Calculated properties

RhAsTe (P213); HSE; computed smallest direct gap: 1.401 eV
Cd3 S2 Se4 Zn3 (P3m1, No. 156); HSE; computed smallest direct gap: 1.787 eV
Cd2 Cs1 Mg2 P3 (P4mm, No. 99); HSE; computed smallest direct gap: 2.021 eV
CdHg2Zn2Se5 (I-4m2), +2% biaxial strain in the (001) plane, other dimensions held; HSE; computed smallest direct gap: 0.871 eV
Mg2 N2 Sr1 (P-3m1, No. 164), ε = +1.5% along [1-100], all other strain components zero; MN12-SX; computed smallest direct gap: 3.016 eV
Ge12 Si3 Sn1 (P3m1, No. 156), (0001) in-plane biaxial strain of -1.5%; HSE; computed smallest direct gap: 0.349 eV
F6 Mg1 Ra2 (I4/mmm, No. 139), in the unit cell of Ba2MgF6; OFR2; computed smallest direct gap: 6.978 eV
As1 Ga1 In3 P3 (Amm2, No. 38), under biaxial strain of +3% in the (001) plane, other dimensions fixed; GW (G₀W₀@r²SCAN); computed smallest direct gap: 0.780 eV
BSiPN4 (R3), +4.5% biaxial strain in the (10-10) plane, other dimensions held; optPBE-vdW; computed smallest direct gap: 4.216 eV
Cd2SnSiP4 (I-4), +2.4% biaxial strain in the (110) plane; r²SCAN+SOC; computed smallest direct gap: 1.273 eV
Al1 Ge1 Na1 (F-43m, No. 216); HSE; computed smallest direct gap: 0.869 eV
Cs1 O4 Se1 (P-1, No. 2); r²SCAN; computed smallest direct gap: 4.207 eV